Simulation summary

* noncrystalline SiO₂ surface with 4.1 OH per 100 Å², etch step (*O)2SiCl2 + HCl(g) → (*O)SiCl3 + *OH (HCl breaking the Si-O back bond; once the site has reacted with 1 HCl), at the Si atom initially bonded to two O (1.60, 1.61 Å) and two Cl (2.03, 2.04 Å), 1.61 Å bond cleaved, 1.45 nm² surface cell: r2SCAN+rVV10 (remark: one patch of a glass that a learned potential made; one site of one small amorphous model; the surface is metastable, as it has a lower form) Si-Cl distance at the transition state (a bond that the reaction forms) 2.64 Å, O-H distance at the transition state (a bond that the reaction forms) 1.11 Å, scissile Cl–H bond length in the transition structure 1.67 Å, scissile Si–O bond length in the transition structure 1.76 Å, lower bound on the magnitude of the TS imaginary frequency 270 cm^-1
* half-OH, half-H terminated Si(100)-(2×1) surface (one of each per dimer, every OH on the same side of the row), etch step (*Si)2(*SiH)Si(OH) + HCl(g) → (*Si)2SiCl(OH) + *SiH2 (HCl breaking the Si-Si dimer bond), surface area of 1.18 nm² per cell: r2SCAN+rVV10 Si-Cl separation at the saddle point (bond formed in the reaction) 3.17 Å, Si-H separation at the saddle point (bond formed in the reaction) 1.78 Å, Cl-H separation at the saddle point (bond broken in the reaction) 1.79 Å, r‡(Si-Si), bond cleaved in the reaction 2.77 Å, minimum possible magnitude of the TS imaginary frequency 680 cm^-1